Simulation summary

- antipolar orthorhombic (Pbca) ZrO$_{2}$ doped with 3.12 cat.% Ba, charge-compensated by oxygen vacancies on 1.56% of the O sites, clamped to the polar phase's (001) plane at +2% biaxial strain, in its own lowest orientation, one quasi-random Zr31BaO63 cell: DFT-r2SCAN (remark: not checked against measurements) energy referenced to the polar Pca21 film -20.7 meV per formula unit
- antipolar o-ZrO$_{2}$ (Pbca), clamped to the polar phase's (111) plane at -1% biaxial strain, in its own lowest orientation: r²SCAN+rVV10 (remark: not checked against measurements) energy referenced to the polar Pca21 film -17.1 meV per formula unit
- t-Hf$_{0.5}$Zr$_{0.5}$O$_{2}$:Ca (P42/nmc) with 3.12% Ca on the cation sublattice and 1.56% charge-compensating V_O on the O sublattice, clamped to the polar phase's (111) plane at -1% biaxial strain, in its own lowest orientation, one quasi-random Zr16Hf15CaO63 cell: DFT (LDA) (remark: the same calculation in r2SCAN+rVV10 missed its lab check; the tetragonal cell is distorted, and is tetragonal only on average) energy referenced to the polar Pca21 film 17.7 meV per formula unit
- antipolar orthorhombic (Pbca) ZrO$_{2}$ doped with 3.12 cat.% Ca, charge-compensated by oxygen vacancies on 1.56% of the O sites, clamped to the polar phase's (001) plane at 0% biaxial strain, in its own lowest orientation, one quasi-random Zr31CaO63 cell: HSE06 on r²SCAN+rVV10 geometries (remark: not checked against measurements) energy referenced to the polar Pca21 film -4.6 meV per formula unit
- Hf$_{0.5}$Zr$_{0.5}$O$_{2}$ (Pca2₁), clamped to the polar phase's (111) plane at 0% biaxial strain, in its own lowest orientation, one quasi-random Hf16Zr16O64 cell: DFT (LDA) (remark: not checked against measurements) energy referenced to the polar Pca21 film 0.0 meV per formula unit
- t-HfO$_{2}$:Sr (P42/nmc) with 3.12% Sr on the cation sublattice and 1.56% charge-compensating V_O on the O sublattice, clamped to the polar phase's (001) plane at -2% biaxial strain, in its own lowest orientation, one quasi-random Hf31SrO63 cell: HSE06 on r²SCAN+rVV10 geometries (remark: the same calculation in r2SCAN+rVV10 missed its lab check; the tetragonal cell is distorted, and is tetragonal only on average) energy referenced to the polar Pca21 film 41.4 meV per formula unit
- polar orthorhombic (Pca21) ZrO2 with Ti on 6.25% of the cation sites, clamped to the polar phase's (111) plane at +2% biaxial strain, in its own lowest orientation, one quasi-random Zr30Ti2O64 cell: HSE06 on r²SCAN+rVV10 geometries (remark: not checked against measurements) energy referenced to the polar Pca21 film 0.0 meV per formula unit
- monoclinic ZrO$_{2}$, space group P21/c, with Ge substituted on 6.25% of the cation sublattice, clamped to the polar phase's (001) plane at +1% biaxial strain, in its own lowest orientation, one quasi-random Zr30Ge2O64 cell: r²SCAN+rVV10 (remark: not checked against measurements) energy referenced to the polar Pca21 film -31.2 meV per formula unit
- HfO$_{2}$ in the tetragonal P42/nmc phase with 6.25% silicon substitution on the cation sublattice, clamped to the polar phase's (111) plane at -2% biaxial strain, in its own lowest orientation, one quasi-random Hf30Si2O64 cell: DFT-PBEsol (remark: the same calculation in r2SCAN+rVV10 missed its lab check; the tetragonal cell is distorted, and is tetragonal only on average) energy referenced to the polar Pca21 film -53.9 meV per formula unit
- Al-doped polar orthorhombic Hf$_{0.5}$Zr$_{0.5}$O$_{2}$ (Pca2₁) with Al on 6.25% of cation sites and charge-compensating vacancies on 1.56% of O sites, clamped to the polar phase's (001) plane at -3% biaxial strain, in its own lowest orientation, one quasi-random Hf15Zr15Al2O63 cell: DFT (LDA) (remark: not checked against measurements) energy referenced to the polar Pca21 film -58.1 meV per formula unit
- monoclinic ZrO$_{2}$, space group P21/c, with Ce substituted on 6.25% of the cation sublattice, clamped to the polar phase's (001) plane at 0% biaxial strain, in its own lowest orientation, one quasi-random Zr30Ce2O64 cell: DFT (LDA) (remark: not checked against measurements) energy referenced to the polar Pca21 film -20.8 meV per formula unit
- HfO$_{2}$ in the tetragonal P42/nmc phase with 6.25% cerium substitution on the cation sublattice, clamped to the polar phase's (111) plane at -3% biaxial strain, in its own lowest orientation, one quasi-random Hf30Ce2O64 cell: r²SCAN+rVV10 (remark: this method missed its lab check; the tetragonal cell is distorted, and is tetragonal only on average) energy referenced to the polar Pca21 film -27.5 meV per formula unit
- monoclinic P21/c HfO$_{2}$, clamped to the polar phase's (111) plane at -1% biaxial strain, in its own lowest orientation: DFT-PBEsol (remark: not checked against measurements; the monoclinic phase is strongly distorted) energy referenced to the polar Pca21 film 20.7 meV per formula unit
- antipolar Pbca phase of ZrO$_{2}$ with 6.25% Si substitution on the cation sublattice, clamped to the polar phase's (111) plane at -2% biaxial strain, in its own lowest orientation, one quasi-random Zr30Si2O64 cell: r²SCAN+rVV10 (remark: not checked against measurements; the polar phase is strongly distorted) energy referenced to the polar Pca21 film 1.5 meV per formula unit
- antipolar orthorhombic (Pbca) Hf$_{0.5}$Zr$_{0.5}$O$_{2}$ doped with 3.12 cat.% Mg, charge-compensated by oxygen vacancies on 1.56% of the O sites, clamped to the polar phase's (111) plane at +3% biaxial strain, in its own lowest orientation, one quasi-random Zr16Hf15MgO63 cell: HSE06 on r²SCAN+rVV10 geometries (remark: not checked against measurements) energy referenced to the polar Pca21 film 12.3 meV per formula unit
- monoclinic Hf$_{0.5}$Zr$_{0.5}$O$_{2}$, space group P21/c, with Ge substituted on 6.25% of the cation sublattice, clamped to the polar phase's (111) plane at +2% biaxial strain, in its own lowest orientation, one quasi-random Hf15Zr15Ge2O64 cell: r²SCAN+rVV10 (remark: not checked against measurements) energy referenced to the polar Pca21 film 2.5 meV per formula unit
- titanium-doped HfO$_{2}$, orthorhombic, space group Pbcn (No. 60), 6.25% cation-site doping, clamped to the polar phase's (001) plane at -3% biaxial strain, in its own lowest orientation, one quasi-random Hf30Ti2O64 cell: DFT-r2SCAN (remark: not checked against measurements) energy referenced to the polar Pca21 film -70.5 meV per formula unit
- Ba-doped m-HfO$_{2}$ (P21/c), 3.12 cat% Ba, with 1.56% compensating O vacancies, clamped to the polar phase's (111) plane at -2% biaxial strain, in its own lowest orientation, one quasi-random Hf31BaO63 cell: DFT-r2SCAN (remark: not checked against measurements; the monoclinic phase is strongly distorted) energy referenced to the polar Pca21 film 4.8 meV per formula unit
- polar orthorhombic (Pca21) Hf0.5Zr0.5O2 with La on 6.25% of the cation sites and compensating vacancies on 1.56% of the O sites, clamped to the polar phase's (111) plane at 0% biaxial strain, in its own lowest orientation, one quasi-random Hf15Zr15La2O63 cell: DFT-PBEsol (remark: not checked against measurements) energy referenced to the polar Pca21 film 0.0 meV per formula unit
- antipolar orthorhombic (Pbca) ZrO$_{2}$ doped with 3.12 cat.% Sr, charge-compensated by oxygen vacancies on 1.56% of the O sites, clamped to the polar phase's (001) plane at -1% biaxial strain, in its own lowest orientation, one quasi-random Zr31SrO63 cell: DFT (LDA) (remark: not checked against measurements) energy referenced to the polar Pca21 film -16.3 meV per formula unit
- antipolar orthorhombic (Pbca) Hf0.5Zr0.5O2 with Sc on 6.25% of the cation sites and compensating vacancies on 1.56% of the O sites, clamped to the polar phase's (001) plane at +2% biaxial strain, in its own lowest orientation, one quasi-random Hf15Zr15Sc2O63 cell: DFT (LDA) (remark: not checked against measurements) energy referenced to the polar Pca21 film -24.8 meV per formula unit
- Ga-doped m-Hf$_{0.5}$Zr$_{0.5}$O$_{2}$ (P21/c), 6.25 cat% Ga, with 1.56% compensating O vacancies, clamped to the polar phase's (111) plane at -1% biaxial strain, in its own lowest orientation, one quasi-random Hf15Zr15Ga2O63 cell: DFT-PBEsol (remark: not checked against measurements; the monoclinic phase is strongly distorted) energy referenced to the polar Pca21 film -1.1 meV per formula unit
- Hf$_{0.5}$Zr$_{0.5}$O$_{2}$ in the tetragonal P42/nmc phase with 6.25% cerium substitution on the cation sublattice, clamped to the polar phase's (111) plane at -2% biaxial strain, in its own lowest orientation, one quasi-random Hf15Zr15Ce2O64 cell: DFT-r2SCAN (remark: the same calculation in r2SCAN+rVV10 missed its lab check; the tetragonal cell is distorted, and is tetragonal only on average) energy referenced to the polar Pca21 film 8.2 meV per formula unit
- Ti-doped polar orthorhombic Hf$_{0.5}$Zr$_{0.5}$O$_{2}$ (Pca2₁) with Ti on 6.25% of cation sites, clamped to the polar phase's (001) plane at 0% biaxial strain, in its own lowest orientation, one quasi-random Hf15Zr15Ti2O64 cell: DFT-PBEsol (remark: not checked against measurements) energy referenced to the polar Pca21 film 0.0 meV per formula unit